First-principles data

| Formula | Space group | Functional | Average volume per atom [A^3/atom] |
|---|---|---|---|
| MgTiCuIn | P4mm | DFT (r2SCAN) | 17.6 |
| Ba8PdAu2In | P2/m | DFT (r2SCAN) | 50.5 |
| Sr3Au4In7 | C2/m | DFT (r2SCAN) | 25.0 |
| Cs3Rb2PuO6 | C2/m | DFT (r2SCAN) | 22.0 |